DFT results

| Compound | System | Method | Remark | Segregation energy from an interstitial site in bulk W (negative if bound) (most stable site) [eV] |
|---|---|---|---|---|
| O solute at the Σ5(210)[001] STGB in bcc W | 0.90 nm² per solute atom | r2SCAN | this method missed its lab check | -3.41 |